Formula  Symmetry  System  Method  Result
InGaN2  I-42d  N on In's site  DD-RSH-CAM  transition level above valence band (+2/+1) 0.59 eV; transition level below conduction band (+2/+1) 1.01 eV
tetragonal zinc(II) bromide  I41/acd, no. 142  neutral vacant Br site, lattice site 16d, (x, y, z) = (0, 0.25, 0.0), μ_Br at the Br-rich limit  r²SCAN+rVV10  unrelaxed formation energy 3.67 eV; change of net moment 1 μB